DFT results

Crystal	Space group	Theory	Result
Al$_{2}$Mn$_{6}$Ti$_{3}$Zn	Immm, no. 71	GGA-PBE	largest local moment 2.05 μB; saturation magnetization 0.71 T; absolute DOS spin polarization at E$_{F}$ 77 %; FM stabilisation energy against the most favourable competing order 49 meV per magnetic atom
Cs2HgMnCl6	Fm-3m	r²SCAN+rVV10	largest local moment 4.34 μB; saturation magnetization 0.00 T; FM stabilisation energy against the most favourable competing order -39 meV per magnetic atom